DFT results

Compound, Symmetry, Case, Method, Remark, Result
MnAuSe4, P2/m, "Br substituting for Se (next to 2 Au and 1 Mn), 6.25% Br", r2SCAN, -, DOS near EF (about ±0.4 eV) 0.407 states/eV per atom; spin polarization around the Fermi energy -3.08 %; net spin magnetisation per cell 10.12 μ_B; largest atomic spin magnetic moment 3.127 μ_B
NiSi, Pmmn, "Co substituting for Si, 25% Co", LDA, -, DOS near EF (about ±0.4 eV) 0.757 states/eV per atom
TiNb₂Ga₄, I4/mmm, "neutral vacancy on the gallium sublattice, 28-atom host supercell", HSE06, -, DOS near EF (about ±0.4 eV) 0.375 states/eV per atom
Sc₃CoAl₅, Amm2, "neutral vacancy on the aluminum sublattice (6-fold site), 36-atom host supercell", r2SCAN, -, DOS near EF (about ±0.4 eV) 0.598 states/eV per atom
Pd₂Sn₄Sb, R-3m, -, HSE06, -, DOS near EF (about ±0.4 eV) 0.386 states/eV per atom
Ca₂MgAu₃Al₄, C222, "tin at the aluminum position (site 3 of 3), substitution level 1/12", PBEsol, doubtful: it relaxed to a cell whose proportions differ from the given one's by over 8%, DOS near EF (about ±0.4 eV) 0.495 states/eV per atom
Fe₅Sn, P-3m1, "neutral antisite tin on the iron sublattice (next to 8 Fe and 3 Sn), 36-atom host supercell", PBEsol, -, DOS near EF (about ±0.4 eV) 0.770 states/eV per atom; spin polarization around the Fermi energy -21.60 %; largest atomic spin magnetic moment 2.499 μ_B
La₂Ir₄CuAs₃, P-4m2, "neutral vacancy on the arsenic sublattice (4-fold site), 40-atom host supercell", N12, -, DOS near EF (about ±0.4 eV) 0.546 states/eV per atom
Ca₂Pt₃PdSi₄, C222, "neutral antisite palladium on the calcium sublattice, 30-atom host supercell", SG4, -, DOS near EF (about ±0.4 eV) 0.431 states/eV per atom
KLi6IrO6, R-3m, "neutral Li vacancy, 28-atom cell", optB88-vdW, "doubtful: the run may have ended in a false, metastable or unconverged electronic or spin state", DOS near EF (about ±0.4 eV) 0.359 states/eV per atom; spin polarization around the Fermi energy -32.18 %; net spin magnetisation per cell 3.487 μ_B; largest atomic spin magnetic moment 1.382 μ_B
CaLa₅S₈, I-4, "neutral antisite calcium on the lanthanum sublattice (site 1 of 2), 28-atom host supercell", r2SCAN+SOC, -, DOS near EF (about ±0.4 eV) 0.482 states/eV per atom
HfSeTe, P1, -, LDA, -, DOS near EF (about ±0.4 eV) 0.213 states/eV per atom
Ta₃W₂N₅, P-6m2, -, BEEF-vdW, -, DOS near EF (about ±0.4 eV) 0.372 states/eV per atom
ZrAuGa₂, P4/mmm, "neutral antisite zirconium on the gold sublattice, 32-atom host supercell", HSE06, -, DOS near EF (about ±0.4 eV) 0.296 states/eV per atom
RuRh₅Pd₂, I4/mmm, -, r2SCAN+D3(BJ)+SOC, -, DOS near EF (about ±0.4 eV) 1.259 states/eV per atom
Ta₂IrAl₃, P6₃/mmc, "neutral vacancy on the iridium sublattice, 36-atom host supercell", rev-vdW-DF2, -, DOS near EF (about ±0.4 eV) 0.562 states/eV per atom
Sr₃PdP₄, Immm, "sodium at the strontium position (8-fold site), substitution level 1/12", r2SCAN, -, DOS near EF (about ±0.4 eV) 0.273 states/eV per atom
Rh₇Ga, Fm-3m, "neutral interstitial boron atom, 32-atom host supercell", r2SCAN+SOC, "doubtful: the average over energy may be far from the value at the Fermi level itself, and can even change the other way", DOS near EF (about ±0.4 eV) 0.953 states/eV per atom
Sr₂IrZn, R3m, "neutral strontium self-interstitial, 28-atom host supercell", HSE06, -, DOS near EF (about ±0.4 eV) 0.506 states/eV per atom
Ti₅Se₄, I4/m, "tungsten at the titanium position (7-fold site), substitution level 1/15", HSE06, -, DOS near EF (about ±0.4 eV) 0.449 states/eV per atom
Y₄AgIn, P4/mmm, "palladium at the silver position, substitution level 1/4", LDA, -, DOS near EF (about ±0.4 eV) 1.214 states/eV per atom
Mg4GaPb, P4/mmm, -, PBEsol, -, DOS near EF (about ±0.4 eV) 0.341 states/eV per atom; modulus of rigidity (Hill average) 24.08 GPa; aggregate Young's modulus Y (VRH) 60.51 GPa; elastic stiffness constant C11 73.93 GPa; elastic stiffness constant C12 20.89 GPa; elastic stiffness constant C13 27.96 GPa
SrNiSi2, R-3m, "In substituting for Si, 1 in 16", r2SCAN+SOC, -, DOS near EF (about ±0.4 eV) 0.374 states/eV per atom
Sc₃Cu₂Al₇, C2/m, "tin at the aluminum position (6-fold site), substitution level 1/21", HISS, -, DOS near EF (about ±0.4 eV) 0.287 states/eV per atom
Ru₃Ni, P-6m2, "copper at the nickel position, substitution level 1/9", r2SCAN, -, DOS near EF (about ±0.4 eV) 0.952 states/eV per atom
TaWMo₂N₄, C2, "neutral vacancy on the nitrogen sublattice (next to 3 Mo, 1 Ta and 2 W), 24-atom host supercell", optB88-vdW, -, DOS near EF (about ±0.4 eV) 0.406 states/eV per atom
TiSnTaS₆, Cm, "neutral vacancy on the sulfur sublattice (next to 1 Ta and 2 Ti), 27-atom host supercell", vdW-DF-cx, -, DOS near EF (about ±0.4 eV) 0.379 states/eV per atom
Pt₄LiCu₁₁, Amm2, dopants on nearby sites, HISS, -, DOS near EF (about ±0.4 eV) 0.220 states/eV per atom
Ca2Cu4Zn3Al, P-4m2, "neutral Al-on-Cu antisite (site 3 of 3), 30-atom cell", HSE06, -, DOS near EF (about ±0.4 eV) 0.348 states/eV per atom
NiAs-type PtSn, -, "hafnium at the tin position, substitution level 1/16", HSE06, -, DOS near EF (about ±0.4 eV) 0.282 states/eV per atom
Ti₆RuCo₃Cu₂, P4mm, -, vdW-DF2, -, DOS near EF (about ±0.4 eV) 1.180 states/eV per atom; spin polarization around the Fermi energy 0.94 %; largest atomic spin magnetic moment 0.286 μ_B
TiPt2S2Se4, P-3m1, "neutral Ti vacancy, 36-atom cell", rVV10, "doubtful: the average over energy may be far from the value at the Fermi level itself, and can even change the other way", DOS near EF (about ±0.4 eV) 0.373 states/eV per atom